DFT-r2SCAN gives tetragonal Ti4CrSi3(110) surface (space group I4/mcm) (outermost layer 2 Ti, subsurface Si) a work function of 3.8 eV.